CaMg3 (P63/mmc), Sr substituting for Ca, 1 in 12 by optB88-vdW → density of states within about 0.4 eV of the Fermi energy 0.617 states/eV per atom
In₃Se₄ (R3̄m), substitutional Be impurity at the In site (Be_In) (3-fold site), 1 of 12 replaced by rVV10 → density of states within about 0.4 eV of the Fermi energy 0.195 states/eV per atom
Ti₄O₅ (I4/m), substitutional Sn impurity at the Ti site (Sn_Ti), 1 of 16 replaced by DFT-PBEsol → density of states within about 0.4 eV of the Fermi energy 0.455 states/eV per atom
Ba₅Al₆ (P6̄m2), neutral Ba vacancy (V_Ba) (16-fold site), calculated in a cell of 33 atoms by DFT-r2SCAN → density of states within about 0.4 eV of the Fermi energy 0.692 states/eV per atom
B8 AlP, substitutional Ir impurity at the Al site (Ir_Al), 1 of 24 replaced by DFT (LDA) → density of states within about 0.4 eV of the Fermi energy 0.179 states/eV per atom
MgY₂ScC (P4/mmm), neutral Mg antisite on the Y site (Mg_Y), calculated in a cell of 40 atoms by r2SCAN-L → density of states within about 0.4 eV of the Fermi energy 0.861 states/eV per atom
La₄SnSbSe₂ (P2/m), neutral Sb vacancy (V_Sb), calculated in a cell of 32 atoms by r2SCAN+D3(BJ) → density of states within about 0.4 eV of the Fermi energy 0.437 states/eV per atom
TaNbCN (P3m1) by TM → density of states within about 0.4 eV of the Fermi energy 0.378 states/eV per atom
La₄Ag₂O (I4/mmm), neutral H at an interstitial site (Hᵢ), calculated in a cell of 35 atoms by WC → density of states within about 0.4 eV of the Fermi energy 0.856 states/eV per atom
Mg2Si (P-62m) by DFT-r2SCAN → density of states within about 0.4 eV of the Fermi energy 0.199 states/eV per atom
HfMoCr₄ (F4̄3m) by BEEF-vdW → density of states within about 0.4 eV of the Fermi energy 1.138 states/eV per atom
AuCu7 (Fm-3m) by DFT-HSE06 → density of states within about 0.4 eV of the Fermi energy 0.237 states/eV per atom